Calculated properties

AM05 gives PtRhB2 (F222) (remark: doubtful: it includes the strain energy of another functional's geometry) a mixing energy relative to PtB and RhB in the I4/mmm structure of 5.037 meV atom⁻¹.
PET-OMat-S (machine-learned potential) gives Rh3PtB4 (C222) (remark: doubtful: the cell and its end members may not have kept one structure) a mixing energy relative to PtB and RhB in the I4/mmm structure of 16.27 meV atom⁻¹.
AM05 predicts that RhPt3B4 (C222) (remark: doubtful: it includes the strain energy of another functional's geometry) has a mixing energy relative to PtB and RhB in the I4/mmm structure of -13.11 meV atom⁻¹.